DFT results

When Fe_In + H near the a-Al2O3/bixbyite-In2O3(001) interface (3.7 Å into the bixbyite In2O3 from interface 1) is calculated with HISS (remark: one site in one model; shallow levels aren't counted), the ground-state defect charge q for εF at the valence-band maximum of In2O3 (bixbyite) is 1 e and the ground-state defect charge q for εF at the conduction-band minimum of In2O3 (bixbyite) is 0.00 e.